Ti3Ag (Pm-3n)
functional: LAK
calculated band gap: 0.00 eV

HfRhCuSi2 (I-4m2)
functional: GGA-PBEsol
C33: 304.7 GPa
C44: 83.48 GPa
polycrystalline Poisson's ratio ν (Hill average): 0.337
vL (polycrystal): 5.451 km/s
polycrystalline transverse sound velocity: 2.700 km/s
Debye temperature from elastic constants: 371.4 K

Na3NbSe4 (I-43m, cubic)
functional: LDA
conduction-band effective mass: 0.80 m_e

Pb4Sr (I4/mmm, tetragonal)
functional: PET-MAD-S 1.6 (machine-learned potential)
mean atomic volume: 35.9 Å³ per atom

CoNbPd (Imm2, orthorhombic)
functional: GGA-PBEsol
lowest ω_opt(Γ) (< 0 if imaginary): 146.4 cm⁻¹

NSnTi2 (P6_3/mmc, hexagonal)
functional: GGA-PBEsol
mean atomic volume: 14.1 Å³ per atom

GeHfO8Si2 (Cmm2, orthorhombic)
functional: r²SCAN
static dielectric constant κ: 26.1

Co2IrNb (P4/mmm, tetragonal), biaxially strained by +1.6% in the (110) plane
functional: GGA-PBEsol
lowest ω_opt(Γ) (< 0 if imaginary): 139.6 cm⁻¹
λ: 0.239
electron mean free path at room temperature: 9.481 nm

AlIn4N3Sb2 (Imm2, orthorhombic)
functional: HSE
formation energy: 0.02 eV per atom

NaRhSe2 (R-3m, rhombohedral)
functional: LDA
remark: doubtful
static dielectric constant κ: 19.0

BeLi2SiTe4 (I-4, tetragonal)
functional: HSE
calculated minimum direct band gap: 2.675 eV
harmonic mean of the directional hole effective masses: 0.368 m_e

MgPb2S4Sn (P2/m, monoclinic), +1.2% axial strain in the [100] direction
functional: HSE
mean atomic volume: 24.0 Å³ per atom